Computed values

Calculations on the band of the Al-O stretch of OH bonded to Al (mixed with the motion of the slab's own bonds; 5 modes per cell) on hydroxylated α-Al2O3(1-102) surface with 4.1 terminal and 4.1 bridging OH groups per nm² (cell area 1.2 nm²) with DFT (PBEsol) yield an average length of the bonds undergoing the stretching vibration of 1.811 angstrom.